Task: estimate the r²SCAN result for the Cu-for-Al substitution at the coincidence-type interphase boundary between (110)-oriented RuAl and (0001)-oriented Ti (most stable site, one solute atom per 1.26 nm², matched at 10:18 surface cells, rotated by 5.3°, Ti strained by -2.2% and -4.2%) (remark: an idealized interface, with no sites tried inside the Ti; a lower structure may exist; a lower, rearranged form isn't counted).
Answer: distance from the Cu solute to the nearest Ru atom 2.57 Å, distance from the Cu solute to the nearest Ti atom 2.64 Å, distance from the Cu solute to the nearest Al atom 2.94 Å, m$_{Hirshfeld}$ of the Cu solute 0.00 μ_B and Voronoi cell volume of the Cu solute 13.9 Å3